Task: estimate the r2SCAN with HSE06 band edges result for Co$_{Si}$ in 4H-silicon carbide (on the 2b site with 4 C neighbours at a mean 1.89 Å) (remark: this method missed its lab check on levels).
Answer: zero phonon line (hole capture at charge -1) 1.72 eV, relaxation energy (hole capture at charge -1) 0.28 eV, mean phonon energy (hole capture at charge -1) 82 meV, lower bound on the Huang Rhys factor (hole capture at charge -1) 3.4, classical barrier to nonradiative capture (hole capture at charge -1) 1.88 eV and emission width at 300 K (hole capture at charge -1) 0.37 eV

Task: estimate the LAK on r2SCAN geometries result for an In atom (neighbours O at 2.00, 2.13, 2.17, 2.19 and 2.21 Å; nearest metal Ga at 3.05 Å; 5.24 Å from the defect) at an O vacancy holding one H (charge 0; as H on metal; the missing O was bonded to 1 In and 2 Ga; nearest metals Ga at 1.6 Å, Ga at 1.9 Å, In at 2.5 Å, Zn at 3.3 Å and In at 3.5 Å) in amorphous InGaZnO_x (In/Ga/Zn molar ratio 1/3/2) (remark: a learned potential made the glass; it may ionize in a larger cell; this form is never the stable one in HSE06).
Answer: net s spin on the atom (in its PAW sphere) 0.002 electrons, net p spin on the atom (in its PAW sphere) 0.000 electrons and net d spin on the atom (in its PAW sphere) 0.001 electrons

Q: What does HSE give for wurtzite Al$_{0.67}$Sc$_{0.33}$N co-doped with Ca (8.33% of cation sites) and Hf (8.33% of cation sites) (stress-free, one quasi-random Al24Sc16Hf4Ca4N48 cell, single domain) (remark: not checked against measurements; functionals disagree widely)?
A: The piezoelectric constant e33 is 3.19 C/m².

Q: What does rev-vdW-DF2//r2SCAN+rVV10 give for pyridine adsorbed on a free monolayer of MoS2, with one top S in 16 missing (coverage 0.72 per nm², intact) (remark: not checked against measurements)?
A: The adsorption energy (negative if bound) is -0.45 eV.